{"formula": "LaIrIn4", "sg": "Pmma", "xc": "PET-OMAD-S (machine-learned potential)", "shear modulus (Hill average) [GPa]": 28.48, "Young's modulus (Hill average) [GPa]": 76.57, "Poisson's ratio (Hill average)": 0.344, "longitudinal speed of sound in a polycrystal [km/s]": 3.545, "transverse speed of sound in a polycrystal [km/s]": 1.728, "elastic Debye temperature [K]": 203.4}
{"formula": "MgCd3S2Te2", "sg": "Cm", "xc": "GGA-PBEsol", "shear modulus (Hill average) [GPa]": 15.21, "Young's modulus (Hill average) [GPa]": 41.31, "Poisson's ratio (Hill average)": 0.358, "longitudinal speed of sound in a polycrystal [km/s]": 3.727, "transverse speed of sound in a polycrystal [km/s]": 1.753, "elastic Debye temperature [K]": 192.2}
{"formula": "HfTi4W", "sg": "Cmmm", "xc": "PET-MAD-S 1.6 (machine-learned potential)", "shear modulus (Hill average) [GPa]": 42.93, "Young's modulus (Hill average) [GPa]": 114.3, "highest zone-centre vibration of the computed cell [cm⁻¹]": 232.0, "energy of mixing from Ti5W and Hf5W in the Cmmm structure [meV/atom]": 3.802, "Poisson's ratio (Hill average)": 0.332, "longitudinal speed of sound in a polycrystal [km/s]": 4.474}
{"formula": "InGa3Se4", "sg": "Pm-3m", "xc": "GAM", "remark": "doubtful", "shear modulus (Hill average) [GPa]": 7.53, "Young's modulus (Hill average) [GPa]": 21.21, "energy of mixing from InSe and GaSe in the Fm-3m structure [meV/atom]": 6.759, "Poisson's ratio (Hill average)": 0.408}
{"formula": "Nb8Mo6FeNi", "sg": "Fmmm, no. 69", "xc": "MACE-MPA-0 (machine-learned potential)", "shear modulus (Hill average) [GPa]": 76.17, "Young's modulus (Hill average) [GPa]": 205.7, "highest zone-centre vibration of the computed cell [cm⁻¹]": 243.9, "energy of mixing from Nb4Mo3Fe and Nb4Mo3Ni in the Pmmm structure [meV/atom]": -1.052, "Poisson's ratio (Hill average)": 0.350, "longitudinal speed of sound in a polycrystal [km/s]": 6.045}
{"formula": "Lu2Ge2O7", "sg": "C2/m", "xc": "GGA-PBEsol", "shear modulus (Hill average) [GPa]": 51.46, "Young's modulus (Hill average) [GPa]": 137.1, "Poisson's ratio (Hill average)": 0.333, "longitudinal speed of sound in a polycrystal [km/s]": 5.508, "transverse speed of sound in a polycrystal [km/s]": 2.760, "elastic Debye temperature [K]": 386.4}
{"formula": "Zr2CoNiSi2", "sg": "Pmc21, no. 26", "xc": "PET-OMat-S (machine-learned potential)", "shear modulus (Hill average) [GPa]": 85.82, "Young's modulus (Hill average) [GPa]": 217.4, "highest zone-centre vibration of the computed cell [cm⁻¹]": 391.3, "energy of mixing from ZrCoSi and ZrNiSi in the Pnma structure [meV/atom]": 13.35, "Poisson's ratio (Hill average)": 0.267, "longitudinal speed of sound in a polycrystal [km/s]": 6.394}
{"formula": "Li10CuAgO8", "sg": "C2/m, no. 12", "xc": "GGA-PBEsol", "shear modulus (Hill average) [GPa]": 43.21, "Young's modulus (Hill average) [GPa]": 110.3, "highest zone-centre vibration of the computed cell [cm⁻¹]": 654.6, "median energy of the optical transitions [eV]": 4.000, "energy of mixing from Li5CuO4 and Li5AgO4 in the C2/m structure [meV/atom]": 2.905, "Poisson's ratio (Hill average)": 0.277}